Simulation summary

4H-SiC, initial space group P63mc, form 1 by DFT (PBEsol) (remark: doubtful: it includes the strain energy of another functional's geometry) -> energy relative to the R3m structure -0.42 meV/atom